Computed values

An O atom (neighbours Zn at 1.90 Å (which has 4 O), Zn at 1.97 Å (5 O), In at 2.11 Å (6 O), Zn at 2.26 Å (5 O)) in amorphous InGaZnO$_{4}$ (a-InGaZnO$_{4}$) (pristine structure from quench run 3, 1 eV line broadening, absolute energy scale set by the measured peak of ZnO) was studied in LAK with a full core hole on r2SCAN geometries (remark: not checked against measurements; a learned potential made the glass), where its O K-edge σ$_{abs}$ at peak 1 of 2 equals 0.90 Mb and its maximum cross-section σ$_{max}$ of O K-edge absorption peak 2 of 2 equals 1.04 Mb.

An O atom (neighbours Ga at 1.87 Å (which has 4 O), Ga at 1.88 Å (4 O), Ga at 1.91 Å (3 O); 3.16 Å from the defect) at an O vacancy (charge 0; the missing O was bonded to 2 In and 1 Ga; nearest metals Ga at 1.5 Å, In at 1.7 Å, In at 2.7 Å, Ga at 3.1 Å and Ga at 3.2 Å) in amorphous indium gallium oxide with an atomic In:Ga ratio of 1:1 (broadened by 1 eV, energy scale aligned to the experimental peak of ZnO) was studied in r2SCAN with half a core hole (remark: not checked against measurements; a learned potential made the glass), where its O K-edge σ$_{abs}$ at peak 1 of 3 equals 1.22 Mb, its maximum cross-section σ$_{max}$ of O K-edge absorption peak 2 of 3 equals 1.02 Mb and its O K-edge XANES intensity at the top of peak 3 of 3 (as a cross section) equals 0.49 Mb.

Within r2SCAN with a full core hole, an O atom (neighbours Zn at 1.88 Å (which has 4 O), In at 2.13 Å (5 O), In at 2.26 Å (6 O), In at 2.48 Å (6 O)) in amorphous mixed oxide of indium, gallium and zinc in the atomic proportions 1:1:2 (pristine structure from quench run 2, 1 eV line broadening, absolute energy scale set by the measured peak of ZnO) (remark: not checked against measurements; a learned potential made the glass) is found to have an O K-edge σ$_{abs}$ at peak 1 of 4 of 0.86 Mb, a maximum cross-section σ$_{max}$ of O K-edge absorption peak 2 of 4 of 0.63 Mb, an O K-edge XANES intensity at the top of peak 3 of 4 (as a cross section) of 0.47 Mb and an O K-edge XAS peak cross-section (peak 4 of 4) of 0.41 Mb.

An O atom (neighbours Ga at 1.91 Å (which has 5 O), Zn at 1.98 Å (4 O), Zn at 2.06 Å (5 O), In at 2.08 Å (6 O); 3.38 Å from the defect) at an O vacancy (charge 0; the missing O was bonded to 2 In and 1 Zn; nearest metals In at 1.7 Å, Zn at 1.8 Å, In at 1.9 Å, In at 3.3 Å and Zn at 3.3 Å) in amorphous In-Ga-Zn oxide (In:Ga:Zn = 3:1:1) (1 eV broadening, energy scale calibrated to ZnO's measured peak) was studied in LAK with a full core hole on r2SCAN geometries (remark: not checked against measurements; a learned potential made the glass; it may ionize in a larger cell; includes a lasting rearrangement of the glass), where its O K-edge σ$_{abs}$ at peak 1 of 2 equals 1.13 Mb and its maximum cross-section σ$_{max}$ of O K-edge absorption peak 2 of 2 equals 0.96 Mb.

An O atom (neighbours In at 2.07 Å (which has 5 O), In at 2.11 Å (5 O), In at 2.18 Å (6 O)) in amorphous mixed oxide of indium, gallium and zinc in the atomic proportions 2:1:1 (pristine structure from quench run 1, 1 eV line broadening, absolute energy scale set by the measured peak of ZnO) was studied in r2SCAN with a full core hole (remark: not checked against measurements; a learned potential made the glass), where its O K-edge σ$_{abs}$ at peak 1 of 3 equals 0.91 Mb, its maximum cross-section σ$_{max}$ of O K-edge absorption peak 2 of 3 equals 0.72 Mb and its O K-edge XANES intensity at the top of peak 3 of 3 (as a cross section) equals 0.72 Mb.

An O atom (of a hydroxyl; neighbours Ga at 1.94 Å (which has 5 O), Ga at 1.97 Å (5 O); H at 0.968 Å; 0.97 Å from the defect) at interstitial H (charge +1; as a hydroxyl; nearest metals Ga at 2.4 Å, Ga at 2.5 Å, Ga at 3.0 Å, Ga at 3.3 Å and Ga at 3.4 Å) in amorphous Ga$_{2}$O$_{3}$ (a-Ga$_{2}$O$_{3}$) (broadened by 1 eV, energy scale aligned to the experimental peak of ZnO) was studied in r2SCAN with a full core hole (remark: not checked against measurements; a learned potential made the glass), where its oxygen K-shell absorption cross-section σ at the spectrum's only peak equals 1.65 Mb.

Within r2SCAN with a full core hole, an O atom (neighbours In at 2.12 Å (which has 5 O), In at 2.15 Å (5 O), In at 2.20 Å (5 O), In at 2.27 Å (6 O)) in amorphous indium gallium oxide with an atomic In:Ga ratio of 3:1 (pristine structure from quench run 4, 1 eV line broadening, absolute energy scale set by the measured peak of ZnO) (remark: not checked against measurements; a learned potential made the glass) is found to have an O K-edge σ$_{abs}$ at peak 1 of 3 of 1.17 Mb, a maximum cross-section σ$_{max}$ of O K-edge absorption peak 2 of 3 of 0.77 Mb and an O K-edge XANES intensity at the top of peak 3 of 3 (as a cross section) of 0.77 Mb.

An O atom (neighbours Ga at 1.91 Å (which has 4 O), In at 2.14 Å (5 O), In at 2.14 Å (5 O); 2.58 Å from the defect) at an O vacancy (charge +2; the missing O was bonded to 3 In; nearest metals In at 2.1 Å, In at 2.2 Å, In at 2.6 Å, In at 2.7 Å and Zn at 3.6 Å) in amorphous mixed oxide of indium, gallium and zinc in the atomic proportions 3:1:2 (broadened by 1 eV, energy scale aligned to the experimental peak of ZnO) was studied in LAK with a full core hole on r2SCAN geometries (remark: not checked against measurements; a learned potential made the glass), where its O K-edge σ$_{abs}$ at peak 1 of 3 equals 1.28 Mb, its maximum cross-section σ$_{max}$ of O K-edge absorption peak 2 of 3 equals 0.69 Mb and its O K-edge XANES intensity at the top of peak 3 of 3 (as a cross section) equals 0.48 Mb.